Calculated properties

rhombohedral MoAl$_5$ intermetallic (R$\bar{3}$c), gold-on-molybdenum substitution, sublattice concentration 1/8 by DFT-r2SCAN → average DOS within approximately ±0.4 eV of the Fermi level 0.299 states/eV per atom
orthorhombic scandium cobalt telluride Sc$_5$Co$_2$Te (Fmmm), vanadium-on-scandium substitution (4-fold site), sublattice concentration 1/20 by DFT-r2SCAN → average DOS within approximately ±0.4 eV of the Fermi level 0.851 states/eV per atom
tetragonal NbPd$_9$Al$_2$ intermetallic (P4/mmm) by GAM → average DOS within approximately ±0.4 eV of the Fermi level 0.449 states/eV per atom
IrRh6Pd (P4/mmm), Ni substituting for Pd, 1 in 4 by DFT-PBEsol → average DOS within approximately ±0.4 eV of the Fermi level 1.304 states/eV per atom
YbPdTl (P31m) by r2SCAN-L → average DOS within approximately ±0.4 eV of the Fermi level 0.436 states/eV per atom
trigonal niobium monosulfide (P$\bar{3}$m1), iodine-on-sulfur substitution, sublattice concentration 1/18 by DFT-HSE06 → average DOS within approximately ±0.4 eV of the Fermi level 0.496 states/eV per atom
monoclinic Ca$_6$AuZn$_5$ intermetallic (C2/m), aluminum-on-zinc substitution (next to 8 Ca), sublattice concentration 1/15 by HSE12s → average DOS within approximately ±0.4 eV of the Fermi level 0.526 states/eV per atom
tetragonal barium lanthanum titanium oxide Ba$_2$LaTi$_2$O$_7$ (I4/mmm), neutral titanium vacancy, supercell of 24 atoms by WC → average DOS within approximately ±0.4 eV of the Fermi level 0.517 states/eV per atom
Ba3Li2ZnCd3Ga6 (C2) by DFT-r2SCAN → average DOS within approximately ±0.4 eV of the Fermi level 0.504 states/eV per atom, mixing energy relative to BaZnCdGa$_2$ and BaLiCdGa$_2$ in the Imm2 structure -0.390 meV/atom
orthorhombic La$_4$PtSeS$_2$ (Imma) by AM05 → average DOS within approximately ±0.4 eV of the Fermi level 0.665 states/eV per atom
monoclinic hafnium titanium vanadium nitride HfTi$_5$V$_2$N$_4$ (Pm) by DFT-HSE06 → average DOS within approximately ±0.4 eV of the Fermi level 0.352 states/eV per atom
trigonal vanadium hafnium tantalum sulfide VHf$_3$TaS$_{10}$ (P3m1) by r2SCAN+D3(BJ) → average DOS within approximately ±0.4 eV of the Fermi level 0.281 states/eV per atom, near-E$_F$ spin polarization 49.08 %, maximum local spin moment 1.287 μB
rhombohedral calcium iridium oxide Ca$_2$Ir$_3$O$_8$ (R$\bar{3}$m), neutral calcium self-interstitial, supercell of 26 atoms by DFT-PBEsol (remark: doubtful: the average over energy may be far from the value at the Fermi level itself, and can even change the other way) → average DOS within approximately ±0.4 eV of the Fermi level 0.388 states/eV per atom
SrNi3Al2 (P6/mmm), Ge substituting for Al, 1 in 12 by DFT-r2SCAN → average DOS within approximately ±0.4 eV of the Fermi level 0.438 states/eV per atom
tetragonal hafnium niobium carbide Hf$_4$NbC$_5$ (I4/m), tungsten-on-niobium substitution, sublattice concentration 1/4 by DFT-r2SCAN → average DOS within approximately ±0.4 eV of the Fermi level 0.217 states/eV per atom
PdIn (Pm-3m), Hf substituting for In, 1 in 16 by DFT-HSE06 → average DOS within approximately ±0.4 eV of the Fermi level 0.308 states/eV per atom
tetragonal Ti$_7$Bi intermetallic (I4/mmm), niobium-on-titanium substitution (next to 4 Bi and 8 Ti), sublattice concentration 1/28 by DFT (LDA) → average DOS within approximately ±0.4 eV of the Fermi level 1.409 states/eV per atom
rhombohedral Zr$_2$WMo$_3$ intermetallic (R$\bar{3}$m) by mBEEF → average DOS within approximately ±0.4 eV of the Fermi level 0.583 states/eV per atom
tetragonal Ta$_3$Ti$_3$In$_2$ intermetallic (I4mm) by DFT-PBEsol → average DOS within approximately ±0.4 eV of the Fermi level 1.026 states/eV per atom, G$_{VRH}$ 51.37 GPa, E$_{Hill}$ 137.0 GPa, highest zone-center phonon frequency of the computed cell 249.9 cm^-1, mixing energy relative to Ti$_3$In and Ta$_3$In in the P4/mmm structure 77.72 meV/atom, Poisson's ratio (Hill) 0.333
rock-salt tantalum carbide, titanium-on-tantalum substitution, sublattice concentration 1/27 by TM → average DOS within approximately ±0.4 eV of the Fermi level 0.297 states/eV per atom
L12 TiPt$_3$ (Pm$\bar{3}$m) by MN15-L → average DOS within approximately ±0.4 eV of the Fermi level 0.609 states/eV per atom
tetragonal NbPd$_4$ intermetallic (I4/m), neutral palladium vacancy, supercell of 40 atoms by DFT-r2SCAN → average DOS within approximately ±0.4 eV of the Fermi level 0.705 states/eV per atom
hexagonal Mg$_2$Pd$_3$Sn$_3$ intermetallic (P6$_3$/mcm), cadmium-on-magnesium substitution, sublattice concentration 1/8 by DFT-PBEsol → average DOS within approximately ±0.4 eV of the Fermi level 0.331 states/eV per atom
tetragonal lanthanum nickel gallium silicide La$_2$Ni$_4$GaSi$_3$ (P$\bar{4}$m2), neutral nickel vacancy (site 3 of 3), supercell of 30 atoms by DFT-PBEsol → average DOS within approximately ±0.4 eV of the Fermi level 0.707 states/eV per atom